Simulation summary

- MgCd3S2Te2 (Cm), (010) surface, 8.7 Å film: HSE06 average nearest-neighbor distance 2.543 angstrom, z_max − z_min of the slab's atomic positions 7.431 angstrom, minimum interatomic distance 2.381 angstrom
- triclinic Sb2SeTe2 (P-1), 2D form, 1 ML: r²SCAN+D3(BJ) average nearest-neighbor distance 2.921 angstrom, distance between the outermost atomic planes 7.422 angstrom, lattice parameter a 4.178 angstrom, lattice parameter b 11.06 angstrom
- intermetallic NbRh2Al, thin film exposing the (110) face, roughly 8 Å in thickness, outermost Al sites occupied by Cd: PBEsol average nearest-neighbor distance 2.607 angstrom, distance between the outermost atomic planes 7.245 angstrom, nearest-neighbor distance between a substituted site and the rest of the film 2.761 angstrom
- K2NaI3 (Immm), (100) surface, 4.8 Å film: HSE06 average nearest-neighbor distance 3.218 angstrom, z_max − z_min of the slab's atomic positions 6.297 angstrom, minimum interatomic distance 3.060 angstrom
- orthorhombic molybdenum cobalt germanide (MoCoGe) (Pnma), (001) surface, slab thickness = 6.9 Å: r2SCAN average nearest-neighbor distance 2.381 angstrom, z_max − z_min of the slab's atomic positions 5.997 angstrom, minimum interatomic distance 2.275 angstrom
- MoIrAl, (001) film, about 11 Å thick ({10-10} on the underlying hexagonal axes), with Cu for the outermost Al: PBEsol average nearest-neighbor distance 2.452 angstrom, distance between the outermost atomic planes 10.03 angstrom, nearest-neighbor distance between a substituted site and the rest of the film 2.474 angstrom
- CaC2-type BaO2, (100) surface, slab thickness = 15.1 Å: HSE06 average nearest-neighbor distance 1.865 angstrom, z_max − z_min of the slab's atomic positions 13.27 angstrom, minimum interatomic distance 1.466 angstrom
- Ca3Mg2Zn2, (100) film, about 11 Å thick (on the ordered crystal's own axes), with In for the outermost Mg: PBEsol average nearest-neighbor distance 2.830 angstrom, distance between the outermost atomic planes 8.746 angstrom, nearest-neighbor distance between a substituted site and the rest of the film 2.754 angstrom